compound; space group; system; functional; remark; energy of formation [eV]
cubic ordered Ta₀.₅Nb₀.₅W; Fm3̄m; neutral point defect W_Ta, 32-atom cell, μ_i = μ_i(pure element); r2SCAN; -; -0.10
orthorhombic Ga₅AlP₆; Pmm2; neutral point defect Va_P (site 3 of 4), 24-atom cell, μ_i = μ_i(pure element); optB86b-vdW; doubtful: it includes the strain energy of another functional's geometry; 3.28
cubic AuNiBi; F4̄3m; neutral point defect Au_Bi, 24-atom cell, μ_i = μ_i(pure element); PET-MAD-S 1.6 (machine-learned potential); -; 0.88
rhombohedral La₈PtAs₃Te₄; R3̄m; neutral point defect Va_Te (site 2 of 2), 32-atom cell, μ_i = μ_i(pure element); optB88-vdW; doubtful: it includes the strain energy of another functional's geometry; 4.09
W3MoS6Se2; P-6m2; neutral W vacancy (next to 6 S), 36-atom cell, from the pure elements; LDA; doubtful: it includes the strain energy of another functional's geometry; 6.05
tetragonal Ti₈PdNi₃; P4/mmm; neutral point defect Pd_Ti (site 2 of 4), 48-atom cell, μ_i = μ_i(pure element); r2SCAN; doubtful; 0.03
hexagonal TiSiO₄; P6₃mc; neutral point defect Va_Ti, 36-atom cell, μ_i = μ_i(pure element); r2SCAN; -; 17.76
CaPdRhGe2; I-4m2; neutral Pd vacancy, 25-atom cell, from the pure elements; r2SCAN; -; 1.20
tetragonal Ba₃Ru₂O₇; I4/mmm; neutral point defect Va_Ba (9-fold site), 24-atom cell, μ_i = μ_i(pure element); HSE06; doubtful: it includes the strain energy of another functional's geometry; 5.46
monoclinic In₃GaAl₃N₇; Cm; neutral point defect Nᵢ, 42-atom cell, μ_i = μ_i(pure element); HSE06; -; 3.83
orthorhombic Ti₅VGa₆; Immm; neutral point defect Va_Ga (next to 4 Ga, 6 Ti and 2 V), 36-atom cell, μ_i = μ_i(pure element); r2SCAN; -; 2.55
tetragonal Sc₂HfRu₃; P4/mmm; neutral point defect Hᵢ, 24-atom cell, μ_i = μ_i(pure element); PBEsol; -; -0.83
orthorhombic Pd₁₃Cu₃; Amm2; neutral point defect Pd_Cu (next to 2 Cu and 10 Pd), Pd-rich limit, 32-atom supercell; r2SCAN; -; 0.02
orthorhombic GaAl₂BAs₄; Pmm2; neutral point defect As_Al, 64-atom cell, μ_i = μ_i(pure element); HSE06; doubtful: it includes the strain energy of another functional's geometry; 2.94
tetragonal Cd₂SnGeAs₄; I4̄2m; neutral point defect Cuᵢ, 32-atom cell, μ_i = μ_i(pure element); PBEsol; -; 0.71
tetragonal Ca₆As₃O₂; I4/mmm; neutral point defect Va_As (8-fold site), 33-atom cell, μ_i = μ_i(pure element); r2SCAN; -; 1.27